## (001) rock-salt scandium nitride surface, film thickness 11.3 Å
r2SCAN results
VBM depth below vacuum: 3.7 eV

## Na4ZnCdS4 (I222), (001) surface, 16.3 Å film
HSE06@PBE results
VBM depth below vacuum: 5.6 eV

## GaAlB2N4 (P3m1), (11-20) surface, 5.8 Å film
PBE0@PBE results
VBM depth below vacuum: 6.3 eV

## (11-20) ilmenite-type lithium tantalate surface, film thickness 10.5 Å
AM05 results
VBM depth below vacuum: 6.9 eV